DFT results

With r²SCAN, we obtain for an O vacancy holding one H (charge 0; as H on metal; the missing O was bonded to 3 In and 1 Zn; nearest metals Zn at 1.9 Å, In at 2.0 Å, In at 2.3 Å, In at 2.6 Å and Zn at 3.7 Å) in amorphous mixed oxide of indium, gallium and zinc in the atomic proportions 1:1:2 (remark: not checked against measurements; a learned potential made the glass; it may ionize in a larger cell; this form is never the stable one in HSE06) a standard deviation of the full EPR spectrum due to In, Ga and H hyperfine splittings of 503.0 mT, a standard deviation σ of the entire In, Ga and H hyperfine pattern in ESR after removing the nucleus with the largest contribution of 112.4 mT and a spin-density participation ratio normalised to a cell of about 160 atoms of 0.058.